First-principles data

compound	space group	functional	bulk modulus [GPa]	experiment
Mn2Al3Si	P4mm, #99	DFT-r2SCAN	139	-
LaPd2	Cmcm, #63	DFT-r2SCAN	97	-
NaTaSe2	P-6m2, #187	r2SCAN+rVV10	74	-
ReRuAlSi2	Cmcm, #63	DFT-r2SCAN	234	-
BaB2O4	R-3, #148	r2SCAN+rVV10	48	BaB2O4 (phase not stated): bulk modulus 60.6 GPa
W7PoO24	P-1, #2	r2SCAN+U	54	-
Li2AgI3	C2/m, #12	r2SCAN+rVV10	28	-
MgHfTiRu3	P3m1, #156	DFT-r2SCAN	189	-